Computed values

Crystal & Space group & Case & Functional & Remark & Result \\
\hline
amorphous phase of Si$_{2}$N$_{2}$O & - & reaction Si-O + HBr → Si-Br + H-O of one molecule with one Si-O bond, one representative site, d(Si–O) = 1.64 Å, ∠Si–O–Si = 126°, attacked Si bound to 1 O + 3 N, leaving O to 2 Si & PBE0-D3(BJ) on r2SCAN+rVV10 geometries & a learned potential made the glass & calculated gap of the cell at Γ (before the molecule comes) 5.91 eV; calculated gap of the cell at Γ (with the molecule beside it, before it reacts) 5.89 eV; calculated gap of the cell at Γ (in the product) 5.98 eV \\
clean W(110) & - & surface W atom (bonded to 10 W, and to O and Cl of the adsorbate; 0.1 Å above the adsorbate-free surface's top heavy atom) beside reacted MoOCl4 (split into Cl2Mo (on W), O (on W) and 2 × Cl (on W)), adsorption density 0.88 nm⁻² & RPBE ΔSCF on r2SCAN+rVV10 geometries & its lab check passed, but had no case like this; other products may be lower & core-level W 4f7/2 binding energy (from the Fermi level, calibrated to one measured line) 31.39 eV; core-level W 4f7/2 binding-energy shift (relative to the substrate's own line) 0.00 eV \\
a-In–Ga–Zn–O with cation ratio In:Ga:Zn = 2:2:1 & - & O atom (bonded to 1 In and 3 Ga at 1.86 to 2.61 Å), pristine structure from quench run 6 & r2SCAN & such values missed their lab check; a learned potential made the glass & quadrupole coupling C_Q of ¹⁷O 4.56 MHz; field-gradient asymmetry η 0.52 \\
hydroxylated monoclinic ZrO2(-111), with 4.5 bridging OH per nm² & - & C atom (in C4H9S; bonded to 2 H, C and S) of reacted BuSH (split into C4H9S (on Zr) and H (on O)), coverage 0.75 per nm² & r2SCAN ΔSCF on r2SCAN+rVV10 geometries & its lab check passed, but had no case like this; other products may be lower & core-level C 1s binding energy (from the vacuum level of the adsorbate-free surface, calibrated to one measured line) 289.35 eV \\
third TS of the aqueous Ga(OH)$_{2}$(H$_{2}$O)-PH$_{2}$ + HF reaction (Ga-P bond-breaking pathway, cluster model of GaP) & - & no further explicit waters, etchant at 1 mol/L, a path on which the metal first binds the new group; at this point: Ga-P breaks & B3LYP-D4/C-PCM & - & Ga-P distance (bond to the leaving group) 2.638 Å; magnitude of the imaginary frequency 52 cm-1 \\
fragmentation Ta(CH$_{3}$)$_{2}$(NH$_{2}$)Cl$_{2}$(a) → Ta(CH$_{3}$)(NH$_{2}$)Cl$_{2}$(a) + CH$_{3}$(a) on (10$\bar{1}$1)-oriented ε-TaN with nitrogen termination & - & - & harmonic transition-state theory on r2SCAN+rVV10//rev-vdW-DF2 & the same calculation in rev-vdW-DF2 missed its lab check on barriers & log10 of the forward rate constant in s⁻¹ (200 °C) 9.4; log10 of the forward rate constant in s⁻¹ (300 °C) 10.1; log10 of the forward rate constant in s⁻¹ (400 °C) 10.6; log10 of the backward rate constant in s⁻¹ (300 °C, per site at unit coverages) -0.5 \\
orthorhombic Ca$_{3}$Al$_{2}$Si$_{2}$ & Immm, orthorhombic & r2SCAN-optimized geometry with lattice parameters a < b < c & LAK + Boltzmann transport with a constant relaxation time & the same calculation in r2SCAN missed its lab check on Hall coefficients for a constant mean free path; a component's sign depends on the scattering that is assumed; so anisotropic that a polycrystal's value can lie far from the mean & ordinary weak-field Hall coefficient at 295 K (negative if electron-like) (field along a) 3.84 ×10⁻¹⁰ m³/C; ordinary weak-field Hall coefficient at 295 K (negative if electron-like) (field along b) -0.329 ×10⁻¹⁰ m³/C; ordinary weak-field Hall coefficient at 295 K (negative if electron-like) (field along c) 4.49 ×10⁻¹⁰ m³/C; ordinary weak-field Hall coefficient at 295 K (negative if electron-like) (averaged over directions) 2.67 ×10⁻¹⁰ m³/C \\
orthorhombic Ni$_{2}$Si & Pnma, orthorhombic & point defect Cl$_\text{Ni}$, Ni (4c), 1NN: Si, 2.29 Å & r2SCAN & not checked against measurements & formation energy relative to that of Cl's most stable site (extreme Ni-rich limit, where a native defect costs no energy) 2.86 eV; formation energy relative to that of Cl's most stable site (extreme Si-rich limit, where a native defect costs no energy) 0.08 eV; formation energy relative to that of Cl's most stable site (chemical potentials midway between their two extremes) 1.19 eV \\
Mo(CH$_{2}$CHCH$_{2}$)* + O* → Mo* + CH$_{2}$CH(CH$_{2}$)O* on Mo(110) & - & - & harmonic transition-state theory on optB88-vdW//rev-vdW-DF2 & the same calculation in rev-vdW-DF2 missed its lab check on barriers; only an estimate, as no saddle converged & log10 of the forward rate constant in s⁻¹ (200 °C, per site at unit coverages) -8.4; log10 of the forward rate constant in s⁻¹ (300 °C, per site at unit coverages) -4.6; log10 of the forward rate constant in s⁻¹ (400 °C, per site at unit coverages) -2.0; log10 of the backward rate constant in s⁻¹ (300 °C, per site at unit coverages) 11.2 \\
amorphous HfO$_{2}$/amorphous SiO$_{2}$ stack sandwiched between TiN(001) electrodes with 1.7 additional oxygen atoms/nm² & - & N atom (bonded to 6 Ti at 2.09 to 2.13 Å; 3.0 Å from the defect's centre; 2.1 Å into the electrode from the electrode's outer plane against the amorphous HfO2) at O on N's site (4.2 Å into the electrode from the electrode's outer plane against the amorphous HfO2) in a stack & LAK ΔSCF on r2SCAN geometries & atoms' shifts narrowly missed their lab check; one small model of the interface & core-level N 1s binding-energy shift (relative to the same atom without the defect) 0.10 eV \\
α-cristobalite SiO2(101) with 4.9 single silanols per nm² & - & etch step (*O)3Ti(OH) + HF(g) + H2O(g) → (*O)3TiF + H2O(g) + H2O(g) (HF replacing OH, with H2O as the proton's relay; Ti in place of the reacting Si atom), 1.63 nm² cell & r2SCAN+rVV10 & not checked against measurements; a lower adsorbed state, with the proton already passed, may exist & co-adsorption energy of both molecules before reaction (negative if bound) -1.56 eV \\
vacuum-separated Hf$_{0.5}$Zr$_{0.5}$O$_{2}$ (100) slab containing 6 cation planes and constructed from the tetragonal structure (space group P42/nmc) & - & clean slab, Hf and Zr on alternating planes, indexed to a 3.6 × 3.6 × 5.2 Å bulk cell & PBEsol on r2SCAN+rVV10 geometries & not checked against measurements & energy of the crystal that it was cut from relative to the bulk monoclinic (P21/c) phase 106.7 meV per cation \\
Mg on the Al site at the Σ3 (112)[1$\bar{1}$0] symmetric tilt grain boundary of CsCl-type NiAl & - & 1.24 solutes per nm² of boundary & LAK + Landauer transport & the same calculation in r2SCAN missed its lab check on pure metals' clean boundaries; may not be converged & specific resistance added to the clean boundary's 0.010 fΩ m²; specific resistance 0.316 fΩ m²; mean electron reflection probability 24.8 %; Landauer conductance per area 0.7858 ×10¹⁵ S/m² \\
InGaZnO$_{4}$ (amorphous) & - & Zn atom (with a share of the trapped electrons; neighbours O at 2.05, 2.07 and 2.09 Å; nearest metal Ga at 2.49 Å; 3.54 Å from the defect) at an O vacancy (charge 0; the missing O was bonded to 2 Ga and 1 Zn; nearest metals Ga at 2.3 Å, Zn at 2.7 Å, Ga at 3.1 Å, Ga at 3.2 Å and Zn at 3.5 Å) & r2SCAN ΔSCF & not checked against measurements; a learned potential made the glass; includes a lasting rearrangement of the glass & core-level Zn 2p binding-energy shift (relative to its element's mean in the defect-free film) 0.10 eV \\
the reaction AlH(CH3)I* → Al(CH3)I* + H* on Al-terminated Al3Ta(110) & - & - & harmonic transition-state theory on rev-vdW-DF2 & this method missed its lab check on barriers & log10 of the forward rate constant in s⁻¹ (200 °C) 7.0; log10 of the forward rate constant in s⁻¹ (300 °C) 8.2; log10 of the forward rate constant in s⁻¹ (400 °C) 9.1; log10 of the reaction probability per collision from the gas (300 °C) 0.0 \\
amorphous indium zinc oxide with an atomic In:Zn ratio of 1:3 & - & Zn atom (bonded to 3 O and 1 H; to 4 O without the defect; 1.81 Å from the defect) at an O vacancy holding two H (charge +2; as one H on metal and a hydroxyl; the missing O was bonded to 1 In and 3 Zn; nearest metals Zn at 2.0 Å, Zn at 2.3 Å, Zn at 2.4 Å, In at 2.4 Å and Zn at 3.2 Å) & HSE06 on r2SCAN geometries & such values missed their lab check; a learned potential made the glass & quadrupole coupling C_Q of ⁶⁷Zn 29.2 MHz \\
amorphous HfO$_{2}$ surface with an OH density of 6.7 nm⁻² & - & reaction [C4H9S]* + MoO2Cl2 → Cl* + [C4H9S]MoO2Cl at a full inhibitor layer of butanethiol (bound by BuSH + OH* → C4H9S* + H2O; 3.3 per nm²), at a gas pressure of 10 Pa, in a 1.19 nm² simulation cell & transition-state theory on r2SCAN+rVV10 & not checked against measurements; from a constrained structure, not a true saddle; one patch of a glass that a learned potential made; the constraint may raise the top; the products lie above the transition state; with estimated vibrations & Arrhenius activation energy of the reaction from the adsorbed state (400 °C) 0.60 eV; log10 of the prefactor of the reaction from the adsorbed state in s⁻¹ (400 °C) 13.2; log10 of the rate constant of the reaction from the adsorbed state in s⁻¹ (400 °C) 8.8; log10 of the reaction probability per collision (400 °C) -0.5 \\
single gas-phase pair of neutral Ru and Tl atoms & - & pair energy minus the sum of the isolated-atom energies, lowest state found & scalar-relativistic MP2 & not checked against measurements; lacks spin-orbit coupling, which matters here & interaction energy (2.4 Å apart) -1.812 eV \\
Ru(0001) slab with H adatoms in threefold fcc sites at full monolayer coverage & - & C atom (in C9H24NO3Si, which has no bond to the surface; bonded to 2 H, C and Si) of reacted (3-aminopropyl)triethoxysilane (turned into C9H24NO3Si (with H from the slab, with no bond to the surface)), adsorption density 0.63 nm⁻² & r2SCAN on r2SCAN+rVV10 geometries & other products may be lower & Bader charge of C (ground state) -0.76 e \\
(0001) face of graphite & - & one impact of a neutral 5 eV Ar atom, target at 0 K, bombarded at 60° to the normal, line of incidence 1.62 and 0.99 Å from two C atoms in the top surface plane, when the incident particle experiences the largest force & PBEsol on r2SCAN geometries & not checked against measurements; one trajectory, not a mean & potential energy (relative to the slab at rest and the projectile far away) 0.89 eV \\
solid Ge2H6S (SMILES [GeH3][S][GeH3]) & - & molecular crystal, space group Pbcn, 8 formula units per primitive cell, hypothetical packing copied from the Si analogue & PBE0-D4//rev-vdW-DF2 & the same calculation in rev-vdW-DF2 missed its lab check on differences between like compounds; melting and decomposition are ignored & log10 of the vapor pressure in Pa (-100 °C) -3.5; log10 of the vapor pressure in Pa (-50 °C) 0.6; log10 of the vapor pressure in Pa (0 °C) 3.1; log10 of the vapor pressure in Pa (25 °C) 4.0; sublimation temperature at a vapor pressure of 1 Torr 252 K \\
clean Ge-terminated Si(001)-(2×1) & - & reaction N (adatom) + Ge (top layer) → N (top layer) + Ge (adatom) (an adatom's exchange into the top layer), A = 2.36 nm² per surface cell & rev-vdW-DF2//r2SCAN+rVV10 & not checked against measurements & activation barrier 0.34 eV; reverse barrier 1.20 eV; overall barrier (largest rise from any state to a later one) 0.34 eV \\
cubic CoSi$_{2}$ & Fm$\bar{3}$m, cubic & point defect Ar$_\text{Si}$ & RPBE + defect scattering theory & not checked against measurements & residual resistivity in the dilute limit 16.5 μΩ cm per at.% \\
O-site Cl in amorphous In-Ga mixed oxide ([In]:[Ga] = 1:2) & - & site: O, original coordination: 2 Ga (1.94, 1.97 Å) + 1 In (2.19 Å), Fermi level: CBM, reference states: ½Cl$_{2}$ and ½O$_{2}$ & HSE06 & a learned potential made the glass; not checked against measurements; one site in one model; includes a lasting rearrangement of the glass & formation energy (charge -1) 2.84 eV \\